monoclinic Ta2SnO6 (C2/m), (110) face, 3.5 Å slab / DFT-r2SCAN (remark: doubtful: the cell's symmetry or starting geometry may have kept it from a lower structure) / conduction band minimum below the vacuum level: 3.87 eV
rhombohedral NaYTl2Cl6 (R-3), (11-20) face, 7.5 Å slab / DFT-PBEsol / conduction band minimum below the vacuum level: 2.75 eV
orthorhombic Ag3BrI2 (Imm2), (100) face, 11.3 Å slab / r²SCAN+D4 / conduction band minimum below the vacuum level: 4.18 eV
RbLiBr2 (Immm), (100) surface, 10.7 Å film / DFT-PBEsol / conduction band minimum below the vacuum level: 1.93 eV
orthorhombic strontium arsenide (Immm), (010) face, 11.9 Å slab / HISS+SOC / conduction band minimum below the vacuum level: 2.55 eV
Ca2Pb (Pnma), (100) surface, 11.0 Å film / DFT (LDA) / conduction band minimum below the vacuum level: 2.57 eV
rhombohedral CaMgP2Se6 (R3), freestanding sheet, 1L nanosheet / HSE06+D3 / conduction band minimum below the vacuum level: 3.70 eV
B1 zinc(II) oxide, (110) face, 7.6 Å slab / DFT-r2SCAN / conduction band minimum below the vacuum level: 4.98 eV; vs measured: ZnO (phase not stated): electron affinity 4.1 eV (from conduction band level relative to vacuum)
Na3ScBr6 (P-31c), (0001) surface, 19.4 Å film / DFT-HSE06 / conduction band minimum below the vacuum level: 3.80 eV
orthorhombic YPdAs (Pnma), (100) face, 3.5 Å slab / DFT-HSE06 / conduction band minimum below the vacuum level: 2.11 eV
rhombohedral sodium hexachloropalladate (R-3), freestanding sheet, 4-layer / HSE06+D3 / conduction band minimum below the vacuum level: 5.78 eV
orthorhombic BaTeS3 (Pnma), (001) face, 22.0 Å slab / DFT-HSE06 / conduction band minimum below the vacuum level: 2.55 eV
monoclinic titanium orthosilicate (P2_1/c), (010) face, 8.8 Å slab / DFT-HSE06 / conduction band minimum below the vacuum level: 4.89 eV
scandium oxybromide, lutetium substitutional on scandium in a sheet, 1 of 8 replaced / N12 / conduction band minimum below the vacuum level: 3.89 eV
rhombohedral Sc6TeO12 (R-3), (10-11) face, 11.8 Å slab / TM (remark: doubtful: the result may have an error that comes from the set-up or the analysis) / conduction band minimum below the vacuum level: 3.40 eV
TiMn2O6 (P-31m), (10-10) surface, 16.5 Å film / DFT-r2SCAN (remark: not the ground state) / conduction band minimum below the vacuum level: 5.40 eV
Mo2S2SeTe (C2/m), sheet, 2 layers / r²SCAN+D3(BJ) / conduction band minimum below the vacuum level: 4.45 eV
HfZrVS6, freestanding sheet / HSEsol / conduction band minimum below the vacuum level: 5.74 eV
monoclinic BaAgSbSe3 (P2_1/m), (110) face, 11.3 Å slab / optPBE-vdW / conduction band minimum below the vacuum level: 3.32 eV
tetragonal CsO4Br (I4_1/amd), (001) face, 18.5 Å slab / HSE12s / conduction band minimum below the vacuum level: 2.69 eV
monoclinic BaAgI3 (C2/m), (001) face, 20.3 Å slab / DFT-r2SCAN / conduction band minimum below the vacuum level: 2.23 eV
CdO, (101) film, about 10 Å thick / DFT-HSE06 / conduction band minimum below the vacuum level: 4.46 eV
tetragonal LaAuO (P4/nmm), (101) face, 14.1 Å slab / MS-PBEl / conduction band minimum below the vacuum level: 3.34 eV
orthorhombic SrMgSn (Pnma), (001) face, 4.4 Å slab / DFT-HSE06 / conduction band minimum below the vacuum level: 1.90 eV
Mg2Al2S2Se3, freestanding sheet / GAM / conduction band minimum below the vacuum level: 3.08 eV
Zn2ZrF8 (C2/m), (001) surface, 12.8 Å film / DFT-PBEsol / conduction band minimum below the vacuum level: 3.61 eV
orthorhombic Fr4RbBr5 (Immm), (001) face, 12.8 Å slab / r²SCAN+rVV10 / conduction band minimum below the vacuum level: 1.65 eV
tetragonal magnesium telluride (P4_2/mnm), (100) face, 7.8 Å slab / TASK / conduction band minimum below the vacuum level: 1.87 eV
GaAlSSe2 (Cc), (010) surface, 5.7 Å film / DFT-r2SCAN / conduction band minimum below the vacuum level: 4.04 eV
CdSn2O2Br2, nitrogen substitutional on oxygen in a sheet, N doping level: 10% / DFT-PBEsol / conduction band minimum below the vacuum level: 5.50 eV
Ba2SnBi2 (Cmc21), (100) surface, 7.0 Å film / DFT-r2SCAN (remark: doubtful) / conduction band minimum below the vacuum level: 2.64 eV
monoclinic Hg3Zn2Se2Te3 (Cm), (010) face, 6.5 Å slab / PBEsol+D3(BJ) / conduction band minimum below the vacuum level: 3.91 eV